- Ba2MnHfO6 (space group Fm-3m): r2SCAN+U sizes of spin moments (with spin-orbit coupling, Mn) 2.64 μB
- BaSr2Zn9 (space group R-3m): r²SCAN field gradient Vzz (Ba) 8.68 ×10²¹ V/m², field gradient's asymmetry (Ba) 0.00, quadrupole coupling size (Ba) 49.5 MHz, highest NQR line (Ba) 24.8 MHz
- Cu(PF6)F (space group Imma): r²SCAN bulk over shear modulus 1.63, longitudinal sound speed 3.36 km/s, transverse sound speed 1.96 km/s, mean sound speed 2.17 km/s, Debye temperature 275 K, minimum lattice thermal conductivity 0.73 W/(m K)
- SrIrAl11 (space group C2/m): r²SCAN states at Fermi level with spin-orbit coupling 0.36 per eV per atom
- Sr2Au5Ga2 (space group P4/mmm): r²SCAN width of hyperbolic range 0.00 eV, mean interband ε2 from 800 to 2500 nm 42
- KCaZnF6 (space group Imma): r2SCAN shifted to the HSE06 gap refractive index at long wavelengths 1.80, electronic permittivity 3.25, refractive index at 589 nm 2.63, birefringence at long wavelengths 0.610, birefringence at 589 nm 1.679, onset of direct absorption at 1 per μm 2.03 eV
- Sr2Pt5Ga4 (space group Fmmm): r²SCAN states at the Fermi level per eV per atom of its element (Sr 4d) 0.26, states at the Fermi level per eV per atom of its element (Pt 5d) 0.18, states at the Fermi level per eV per atom of its element (Ga 4s) 0.056, states at the Fermi level per eV per atom of its element (Ga 4p) 0.31
- BaMgCu2Si2 (space group P-3m1): r²SCAN interband ε2 (0.5 eV) 40, interband ε2 (0.75 eV) 12, interband ε2 (1 eV) 12, interband ε2 (1.25 eV) 12, interband ε2 (1.5 eV) 9.2, interband ε2 (2 eV) 8.7
- BaHg2 (space group P6/mmm): r²SCAN colour CIELAB (L*) 76, colour CIELAB (a*) 5, colour CIELAB (b*) 14, colour CIELAB (C*) 15
- MnFe3 (space group I4/mmm): r²SCAN (remark: metallic, and in good metals electrons carry most of the heat) bulk over shear modulus 2.08, longitudinal sound speed 5.69 km/s, transverse sound speed 3.08 km/s, mean sound speed 3.43 km/s, Debye temperature 439 K, minimum lattice thermal conductivity 1.2 W/(m K)
- MoO(SO4) (space group P-1): r2SCAN+U electrons per atom (filled shells, Mo 4d) 3.8, band centre from the valence band top (filled shells, Mo 4d) -4.01 eV, electrons per atom (filled shells, S 3p) 1.2, band centre from the valence band top (filled shells, S 3p) -8.45 eV, electrons per atom (filled shells, O 2p) 4.8, band centre from the valence band top (filled shells, O 2p) -4.83 eV
- BiI3-type FeCl3: r2SCAN+U+rVV10 shifted to the HSE06 gap onset of direct absorption at 1 per μm 2.97 eV, calculated onset above band gap 0.12 eV, onset of direct absorption at 10 per μm 3.11 eV, direct absorption at 589 nm 0.00 per μm, efficiency of an ideal solar cell 0.5 μm thick by direct absorption 4.8 %
- Mn3OF8 (space group Cc): r2SCAN+U shear modulus 37.1 GPa, Young's modulus 84.9 GPa, Poisson ratio 0.14, density 3.90 g/cm³, hydrostatic bulk modulus 34.1 GPa, universal anisotropy index 2.2
- Hf2Fe12P7 (space group P-6): r²SCAN resistivity times mean free path along worst axis 218 ×10⁻¹⁶ Ω m², spin polarisation of current 7 %
- Rh2ZnSn2 (space group P4/mbm): r²SCAN resistivity times mean free path along worst axis 27.2 ×10⁻¹⁶ Ω m²
- NaAg2AlF8 (space group C2/m): r²SCAN net magnetic moment 0.00 μB per atom
- Y(SeO3)F (space group P21/m): r²SCAN mean Bader basin volume (Y) 12.3 Å³, mean Bader basin volume (Se) 18.4 Å³, mean Bader basin volume (O) 16.8 Å³, mean Bader basin volume (F) 18.4 Å³
- Sr3Ag2Sc2O5S2 (space group I4/mmm): r²SCAN formation energy -2.64 eV per atom
- HfTiV2Ge2 (space group I4mm): r²SCAN net magnetic moment 0.00 μB per atom
- K3V2Cl9 (space group P63/mmc): r2SCAN+U+rVV10 (remark: Some of its fitted couplings may be false, so none of these values can be relied on) mean spins with what they induce (V) 2 μB
- V4Mn3Ga (space group Pmmm): r²SCAN interband ε2 (0.5 eV) 61, interband ε2 (0.75 eV) 38, interband ε2 (1 eV) 28, interband ε2 (1.25 eV) 22, interband ε2 (1.5 eV) 18, interband ε2 (2 eV) 18
- SrCuSbS3 (space group Pbam): HSE calculated band gap 2.01 eV
- Ba3Rh4Ge16 (space group I4/mmm): r²SCAN permittivity at 633 nm (ε1) 1.7, permittivity at 633 nm (ε2) 23
- CsTaVS5 (space group P-1): r2SCAN+rVV10 shifted to the HSE06 gap calculated onset above band gap 0.03 eV, onset of direct absorption at 10 per μm 1.47 eV, direct absorption at 589 nm 10 per μm, efficiency of an ideal solar cell 0.5 μm thick by direct absorption 27.9 %